Computed values

With DFT (PBE), we obtain for Sn3HfO8 (space group R-3m) (remark: doubtful) a hole effective mass (harmonic mean over directions) of 3.054 m₀. Calculations on SnAl2BaO6 (space group R32) with rigid-ion Morse (force field) yield a mean atomic volume of 11 Å³ per atom. Calculations on PbLiH3 (space group Pm-3m) (in the unit cell of LiBaH3) with LAK yield a calculated E_gap of 0.3 eV. With PET-MAD-S 1.6 (machine-learned potential), we obtain for Ir3Ge7 (space group Im-3m) (+1% uniaxial strain along [001]) an energy relative to the unstrained structure of 0.991 meV atom⁻¹ and an applied uniaxial stress (σ > 0 for tension) of 1.816 GPa.